Calculated properties

Zr(CH3)2Cp adsorbed on Si-terminated ZrSi2(021) (axes c < a < b) by rev-vdW-DF2 => shortest adsorbate-to-substrate Zr–Si bond distance 2.71 angstrom, d_min(Zr_ads-Zr_surf) 3.55 angstrom, shortest adsorbate-to-substrate C–Si bond distance 1.98 angstrom, shortest adsorbate-to-substrate C–Zr bond distance 2.79 angstrom, maximum Zr–C bond distance in the adsorbate 2.67 angstrom, d(Zr–H) in the adsorbate 2.26 angstrom